Simulation summary

| Formula | Theory | Formation energy per atom [eV atom⁻¹] | observed |
|---|---|---|---|
| L12 HfPt$_{3}$ | PET-OMat-S (machine-learned potential) | -1.09 | HfPt3 (P63/mmc): formation enthalpy -513 kJ/mol, or -1.33 eV/atom (298 K) |